A surface Ti atom (bonded to 3 N, and to 2 F of the adsorbate; 0.9 Å above the adsorbate-free surface's top heavy atom) beside reacted SF6 (split into F4S (with no bond to the surface) and 2 × F (on Ti)) on TiN(111), with a full layer of NH in the places of the next N (coverage 1.08 per nm²) was studied in r2SCAN ΔSCF on r2SCAN+rVV10 geometries (remark: its lab check passed, but had no case like this; an idealized termination; other products may be lower), where its Ti 2p3/2 chemical shift referenced to the substrate's own Ti 2p3/2 line equals 1.48 eV, its initial-state contribution to the Ti 2p3/2 core-level shift relative to the substrate peak equals 0.92 eV and its relaxation contribution to the Ti 2p3/2 chemical shift with respect to the substrate peak equals 0.56 eV.
A surface Ti atom (bonded to 5 O, and to O of the adsorbate; 1.6 Å below the adsorbate-free surface's top heavy atom) beside intact adsorbed acetylacetone (enol) on hydroxylated anatase TiO2(001), with 4.7 terminal OH per nm² (coverage 0.78 per nm²) was studied in HSE06 ΔSCF on r2SCAN+rVV10 geometries (remark: the real surface's full reconstruction is left out; less sure, as electrons probably drifted into a level that the hole pulls down; less sure for a transition metal in a compound), where its Ti 2p3/2 chemical shift referenced to the substrate's own Ti 2p3/2 line equals 0.00 eV.